monoclinic Hg5MgS6(10-1) slab [C2, #5]; r2SCAN meta-GGA; surface energy 0.27 J/m²
orthorhombic B2Ba2HgO6(110) slab [Pbcn, #60]; r2SCAN meta-GGA; surface energy 0.42 J/m²
monoclinic In4MgSe7(001) slab [P21, #4]; r2SCAN meta-GGA; surface energy 0.43 J/m²
PdPb [P63/mmc], (11-20) surface; r2SCAN meta-GGA; surface energy 0.82 J/m²
NiPtS2 [I4122], (102) surface, no spin; r2SCAN meta-GGA; surface energy 0.94 J/m²
KBiO2 [C2/c], (110) surface; r2SCAN+rVV10; surface energy 0.42 J/m²
triclinic Ca2O7V2(100) slab [P-1, #2]; r2SCAN meta-GGA; surface energy 0.53 J/m²
triclinic BC14NSi16(20-1) slab [P1, #1]; r2SCAN meta-GGA (remark: may be polar); surface energy 3.68 J/m²
HfTiNb2 [F-43m], (100) surface; r2SCAN meta-GGA; surface energy 1.98 J/m²
trigonal BaCd2Li3Sb4Y(01-13) slab [P3m1, #156]; r2SCAN meta-GGA; surface energy 0.47 J/m²
monoclinic Br2CsF3MoO(011) slab [C2/m, #12]; r2SCAN+rVV10 (remark: perhaps lowered by a distortion); surface energy 0.13 J/m²
trigonal Co4O9Rh2(10-10) slab [P-3c1, #165], spin polarisation off; r2SCAN meta-GGA; surface energy 2.37 J/m²
Pt5Te6 [P-31c], (0001) surface; r2SCAN+D4; surface energy 0.51 J/m²
rhombohedral AsO6Sb3(10-14) slab [R-3m, #166]; r2SCAN+rVV10; surface energy 0.26 J/m²
RuBe3 [P21/c], (101) surface; r2SCAN meta-GGA; surface energy 2.52 J/m²
SOF2 [Pmn21], (201) surface; r2SCAN+rVV10; surface energy 0.16 J/m²
trigonal Al5BO5(10-10) slab [P3, #143]; r2SCAN meta-GGA (remark: may be polar); surface energy 1.50 J/m²
AgScSe2 [R3m], (10-14) surface; r2SCAN meta-GGA (remark: may be polar); surface energy 0.47 J/m²
ScNiZn [Cmcm], (001) surface, no spin; r2SCAN meta-GGA; surface energy 1.66 J/m²
monoclinic Nd2O6S(310) slab [C2/c, #15]; r2SCAN+rVV10; surface energy 0.94 J/m²
C40 NbSi2 [P6222], (21-30) surface; GGA-PBEsol; surface energy 2.44 J/m²
half-Heusler InLiSi(331) slab; r2SCAN+rVV10 (remark: may be polar); surface energy 0.91 J/m²
MgGaAlO4 [Imma], (011) surface; r2SCAN meta-GGA; surface energy 2.11 J/m²
triclinic As4PdS2Se6Tl2(011) slab [P-1, #2]; r2SCAN+rVV10; surface energy 0.20 J/m²